Simulation summary

Q: What does optB88-vdW on rev-vdW-DF2 geometries give for an ordered monolayer of the phosphonic acid C4H11O3P (R-PO(OH)2 → RPO3H* + ½ H2, R = butyl) on uncovered β-Mo$_{2}$N (001) surface (molecules packed at 3.69 per nm², 2 to a cell) (remark: not checked against measurements; r2SCAN+rVV10's magnetism here may be an artefact; the uncoated surface has a lower, rebuilt form; protons moved, so the layer isn't quite the equation's product)?
A: The per-molecule reaction energy ΔE$_{r}$ (from the uncoated surface and gaseous reactant, ΔE$_{r}$ < 0 favorable) is -3.77 eV.

Task: estimate the HSE result for the K interstitial in bixbyite lanthanum oxide (remark: this charge state isn't settled).
Answer: shortest K–O separation, defect charge +1 2.59 Å and shortest K–O separation, defect charge 0 2.58 Å

Q: What does DD-PBE0 on HSE06 geometries give for a Zn-for-Sn substitution complexed with a Nb-for-Sn substitution in rutile tin dioxide (P4$_{2}$/mnm) (charge 0, spin 1/2, about Cs symmetry, nucleus: Sn with 6 O at 2.05 to 2.07 Å, 4.8 Å from the atom with the most spin, mean of 2 alike)?
A: The Voronoi spin population of the atom is 0.000 electrons.

Q: What does HSE give for interstitial O near the interface of amorphous HfO2 on amorphous Al2O3 (5.8 Å into the amorphous HfO2 from interface 1, bonded to 3 Hf + 1 O at charge +2, bonded to 4 Hf at charge -2) (remark: one site in one model; this method missed its lab check)?
A: The effective correlation energy U_eff at charge state +1 is -0.38 eV.